Au5Ba in P6/mmm | PBEsol + SOC | plasma energy (a): 3.5 eV | plasma energy (c): 5.8 eV
Ag2CdSiSe3S in Cm, electrons | r2SCAN + SOC | Seebeck coefficient at 600 K (doping 1e+18 per cm³): -348 μV/K | Seebeck coefficient at 600 K (doping 1e+19 per cm³): -166 μV/K | Seebeck coefficient at 600 K (doping 1e+20 per cm³): -53 μV/K